[HSE06] S2 W1 (P-6m2, no. 187), point defect S_W, 2h (1/3, 2/3, z) site with z = 0.32 (remark: further charges may be stable): (-1/0) acceptor level above the valence band = 1.02 eV, (-1/0) acceptor level below the conduction band = 0.66 eV
[r2SCAN] langasite-type Ba₃Zn₃(TeO₆)(PO₄)₂(10-10) slab, O termination above Ba, from the bulk band edges: ionization potential = 5.66 eV
[r2SCAN] TiNbSn (Cmcm), (010) surface, ending in Ti over Sn: site-projected magnetic moment of the outermost Ti atoms = 0.85 Bohr magnetons
[r²SCAN with HSE06 band edges] Ga3AlN4 (Pm), Si on Ga's site, site 1b at 0.0 0.5 0.5, in the growth that favours it most: formation energy with the Fermi level at midgap = -0.54 eV
[r²SCAN+rVV10] Ge2 S5 Sb2(11-21) slab (P-3m1, no. 164), S termination above Ge: work function Φ = 4.57 eV
[r²SCAN+rVV10 with HSE06 band edges] P2 Pd3 S8 (P-3m1, no. 164), point defect Br_S, Wyckoff 2d, x = 1/3, y = 2/3, z = 0.6 (remark: further charges may be stable): PL FWHM (300 K, hole capture, initial charge -1) = 0.39 eV
[HSE06] Cr1 O4 Sn1(010) slab (P2₁/c, no. 14), O termination above O and CrSn, from the bulk band edges: ionization potential = 7.46 eV
[r²SCAN+rVV10] HfSTe (P-3m1, no. 164), disordered solid solution: cell volume per atom = 27.5 Å³ per atom